crystal, symmetry, functional, magnetic moment [μB/atom]
Mn2ScBa5O10, I4/mmm, r2SCAN, 0.39